DFT results

crystal; symmetry; functional; remark; heat of formation [eV atom⁻¹]
orthorhombic AgPS; Pnma; HSE06 hybrid DFT; -; -0.16
La4Al3InO12; P-1; mBEEF; doubtful: it includes the strain energy of another functional's geometry; -3.37